DFT results

compound & space group & method & result \\
\hline
BaCu$_{2}$In & P6$_{3}$/mmc & r²SCAN & electrons per atom (filled shells, In 5p) 3.2; band centre from the Fermi level (filled shells, In 5p) -2.19 eV \\
Cu$_{6}$ZnGa$_{2}$ & C2/m & r²SCAN & electrons per atom (filled shells, Ga 4p) 2.9; band centre from the Fermi level (filled shells, Ga 4p) -4.22 eV \\